When AgInP₂Se₆ [#163] is calculated with DFT-HSE06, the computed E_g is 1.45 eV. When Bi₂La₆Os [#189] is calculated with r²SCAN+rVV10, the computed E_g is 0.00 eV. When Al₂MgSb₂Te [#44] is calculated with HSEsol, the computed E_g is 2.10 eV. When lithium hexafluoroniobate (LiNbF₆) [#12] is calculated with DFT-HSE06, the computed E_g is 7.46 eV. When B₂Cu₂S₅Zn [#5] is calculated with DFT-HSE06, the computed E_g is 2.90 eV. When potassium dititanate (K₂Ti₂O₅) [#12] is calculated with DD-r²SCANH, the computed E_g is 6.62 eV. We ran DFT-r2SCAN on AlPtSn [#216] and found that its computed E_g is 0.00 eV. We ran DFT-r2SCAN on BaO₆PoRa₂ [#12] and found that its computed E_g is 2.24 eV.